{"formula": "(011)-oriented Au₃PdLa₄ surface", "sg": "Pmm2", "case": "outermost layer La, subsurface La and Pd", "xc": "r²SCAN", "work function [eV]": 2.7}
{"formula": "(100)-oriented Sn₃La₅ surface", "sg": "I4/mcm", "case": "outermost layer La, subsurface Sn", "xc": "r²SCAN", "work function [eV]": 3.3}